First-principles data

Formula; Symmetry; System; Method; Work function [eV]
C14 HfAl2; -; (10-11)-oriented surface, outermost layer a half-occupied layer of Hf, subsurface HfAl; r²SCAN; 3.8
UCr6P4; P-6m2; (11-20) surface, ending in P over 2 Cr; r²SCAN; 4.0